DFT results

We ran DFT (r2SCAN) on gadolinium aluminate perovskite and found that its E_f is -3.58 eV/atom. In experiments on it, the formation enthalpy is -1785 kJ/mol (perovskite, 298 K).
We ran r2SCAN+D4 on triclinic AgTe₅ in P-1, #2 and found that its E_f is 0.02 eV/atom.